DFT results

PBE0-D3(BJ) predicts that the gas-phase reaction SnCl2(OMe2) → SnCl2 + Me2O (remark: not checked against measurements) has a bond dissociation energy at 298 K (as an enthalpy) of 66.7 kJ/mol and a ΔS of reaction at T = 298 K and p = 1 bar of 146 J/(mol K).
rev-vdW-DF2 gives BN* dissociation to B* and N* on the Al/Ni-terminated NiAl(110) surface (remark: this method missed its lab check) a forward activation barrier from the adsorbed reactant of 1.79 eV.
DD-r2SCAN predicts that a Pt substitutional on Ga (Pt<sub>Ga</sub>) in InGaZnO<sub>4</sub> (P2/m) (with its cations ordered, in its lowest form at each charge) (remark: not checked against measurements) has a lowest diagonal component of the elastic dipole tensor in its principal axes, for charge state -1 and a Fermi level at the valence band edge (positive if it swells the crystal) of 3.3 eV, an elastic dipole tensor, middle principal component, q = -1, E<sub>F</sub> at VBM, positive if the defect expands the lattice of 8.2 eV and a P<sub>1</sub> in the -1 charge state for E<sub>F</sub> = E<sub>v</sub> (elastic dipole principal values ordered P<sub>1</sub> ≥ P<sub>2</sub> ≥ P<sub>3</sub>, positive for dilatation of the crystal) of 19.2 eV.
r2SCAN+rVV10 gives Ru(EtCp)2 adsorbed on bare monoclinic WO3(001) (coverage 0.92 per nm², intact) (remark: not checked against measurements; the gap nearly closes, so it's sensitive to the cell and method) an E<sub>ads</sub> (negative for stable adsorption) of -1.35 eV.